Computed values

encounter complex for gas-phase conversion of MoF5 and SiH2Cl2 into MoClF4 and SiH2ClF by ligand exchange, spin-1/2 state
functional: r2SCAN-D4//ωB97X-D3(BJ)
remark: not checked against measurements
H_rel (298 K, separated reactants as zero): -32.0 kJ mol⁻¹

pre-reaction complex of the gas-phase protolysis TaCl5 + (CH3)3CNH2 → Ta((CH3)3CNH)Cl4 + HCl, singlet state
functional: ωB97M-V//ωB97X-D3(BJ)
remark: not checked against measurements
H_rel (298 K, separated reactants as zero): -127.4 kJ mol⁻¹

product-complex minimum on the gas-phase potential energy surface for the protolysis CuCl + HI → CuI + HCl, singlet state
functional: PBE0-D3(BJ)//ωB97X-D3(BJ)
remark: not checked against measurements
H_rel (298 K, separated reactants as zero): -116.5 kJ mol⁻¹

the product complex of the gas-phase ligand exchange IrCl(CO)3 + Al(CH3)3 → Ir(CH3)(CO)3 + Al(CH3)2Cl, singlet
functional: PBE0-D3(BJ)//ωB97X-D3(BJ)
remark: not checked against measurements
H_rel (298 K, separated reactants as zero): -123.9 kJ mol⁻¹

intermediate of the gas-phase ligand exchange Ni(EtCp)2 + AlH3 → NiH(EtCp) + AlH2(EtCp), S = 1, with both the original and the newly formed bonds
functional: r2SCAN-D4//ωB97X-D3(BJ)
remark: not checked against measurements
H_rel (298 K, separated reactants as zero): -79.5 kJ mol⁻¹

prereaction complex for gas-phase formation of Rh(NH2)2Cl(PF3)2 from RhCl(PF3)2 and N2H4 by oxidative addition (OA), singlet state
functional: ωB97M-V//ωB97X-D3(BJ)
remark: not checked against measurements
H_rel (298 K, separated reactants as zero): -158.2 kJ mol⁻¹

the reactant complex of the gas-phase abstraction Al(CH3CH(CH3)O)(CH3)2 + OH → Al(CH3CH(CH3)O)(CH2)(CH3) + H2O, doublet
functional: r2SCAN-D4//ωB97X-D3(BJ)
remark: not checked against measurements
H_rel (298 K, separated reactants as zero): -232.0 kJ mol⁻¹

precomplex for the vapor-phase conversion of MoCl5 and Si(OCH3)(OSiH3)3 into Mo(OSi(OSiH3)3)Cl4 and CH3Cl, doublet; second reactant: a molecular model of a methoxy group; surface modeled: silica
functional: r2SCAN-D4//ωB97X-D3(BJ)
remark: not checked against measurements
H_rel (298 K, separated reactants as zero): -58.0 kJ mol⁻¹